amorphous SiO2 with 4.1 OH per nm², surface O atom (bonded to H and Si, and to Nb of the adsorbate; donating an H bond to O; 0.1 Å below the adsorbate-free surface's top heavy atom) beside intact adsorbed NbCl5, coverage 0.69 per nm² by PBEsol ΔSCF on r²SCAN+rVV10 geometries (remark: its lab check passed, but had no case like this; one small patch, and a learned potential made the glass; the surface is metastable, as it has a lower form) -> binding energy E$_{b}$ of the oxygen 1s level with respect to the vacuum level of the surface without adsorbates (calibrated to one measured line) 538.50 eV, O 1s relative binding energy (substrate line set to zero) 0.34 eV